Simulation summary

m-HfO2, F on the O site (F_O), threefold O site, charge -1
functional: DFT (PBEsol)
remark: sensitive to a small gap between the defect's levels
on-site force constant of F along the softest direction: 3.3 eV/Å²
middle eigenvalue of the on-site force-constant matrix of F: 8.4 eV/Å²
on-site IFC of F (stiffest axis): 14.5 eV/Å²

cubic BN, F interstitial defect (F_i), charge -1
functional: DFT (PBEsol)
on-site IFC of F (isotropic): 29.9 eV/Å²

B3 AlP, F on the P site (F_P), neutral, F relaxed off the site, like an interstitial beside a vacancy
functional: DFT (PBEsol)
on-site force constant of F along the softest direction: 2.0 eV/Å²
middle eigenvalue of the on-site force-constant matrix of F: 2.8 eV/Å²
on-site IFC of F (stiffest axis): 10.2 eV/Å²

zinc-blende GaAs [F-43m], F on the As site (F_As), charge +2, F relaxed off the site
functional: DFT (PBEsol)
on-site force constant of F along the softest direction: 1.5 eV/Å²
middle eigenvalue of the on-site force-constant matrix of F: 2.9 eV/Å²
on-site IFC of F (stiffest axis): 4.8 eV/Å²

c-In2O3, F on the O site (F_O), charge +1
functional: DFT (PBEsol)
on-site force constant of F along the softest direction: 3.3 eV/Å²
middle eigenvalue of the on-site force-constant matrix of F: 4.2 eV/Å²
on-site IFC of F (stiffest axis): 8.7 eV/Å²

zinc-blende InAs, F interstitial defect (F_i), charge -1
functional: hybrid DFT (HSE06)
on-site IFC of F (isotropic): 3.0 eV/Å²

3C-SiC, F on the C site (F_C), charge +3
functional: hybrid DFT (HSE06)
remark: rough, as a distortion around the defect is nearly unstable
on-site force constant of F along the softest direction: 3.3 eV/Å²
middle eigenvalue of the on-site force-constant matrix of F: 3.3 eV/Å²
on-site IFC of F (stiffest axis): 4.0 eV/Å²

β-Ga2O3 [C2/m], interstitial F, charge -1
functional: DFT (r2SCAN)
on-site force constant of F along the softest direction: 7.4 eV/Å²
middle eigenvalue of the on-site force-constant matrix of F: 13.7 eV/Å²
on-site IFC of F (stiffest axis): 15.8 eV/Å²

B1 MgO, F on the O site (F_O), charge +1
functional: DFT (PBEsol)
on-site IFC of F (isotropic): 5.3 eV/Å²

cubic diamond (C), F at a substitutional site (F_C), charge -1, 2 unpaired electrons
functional: DFT (PBEsol)
remark: from a small supercell, whose images affect the defect strongly
on-site force constant of F along the softest direction: 9.6 eV/Å²
middle eigenvalue of the on-site force-constant matrix of F: 9.6 eV/Å²
on-site IFC of F (stiffest axis): 41.6 eV/Å²

zinc-blende AlAs [F-43m], F on As's site, neutral, F relaxed off the site, like an interstitial beside a vacancy
functional: DFT (r2SCAN)
on-site force constant of F along the softest direction: 2.5 eV/Å²
middle eigenvalue of the on-site force-constant matrix of F: 3.1 eV/Å²
on-site IFC of F (stiffest axis): 10.0 eV/Å²

rutile GeO2 [P42/mnm], F on O's site, charge +1
functional: DFT (PBEsol)
on-site force constant of F along the softest direction: 4.6 eV/Å²
middle eigenvalue of the on-site force-constant matrix of F: 8.0 eV/Å²
on-site IFC of F (stiffest axis): 13.0 eV/Å²

wurtzite InN [P6_3mc], F on the N site (F_N), charge +2
functional: DFT (r2SCAN)
on-site force constant of F along the softest direction: 2.5 eV/Å²
middle eigenvalue of the on-site force-constant matrix of F: 2.7 eV/Å²
on-site IFC of F (stiffest axis): 2.7 eV/Å²

corundum (Al2O3), F on the O site (F_O), charge -1, F relaxed off the site, like an interstitial beside a vacancy
functional: DFT (r2SCAN)
on-site force constant of F along the softest direction: 8.2 eV/Å²
middle eigenvalue of the on-site force-constant matrix of F: 11.1 eV/Å²
on-site IFC of F (stiffest axis): 21.6 eV/Å²

zinc-blende GaP [F-43m], F on P's site, charge +2, F relaxed off the site
functional: DFT (PBEsol)
on-site force constant of F along the softest direction: 1.6 eV/Å²
middle eigenvalue of the on-site force-constant matrix of F: 3.0 eV/Å²
on-site IFC of F (stiffest axis): 4.8 eV/Å²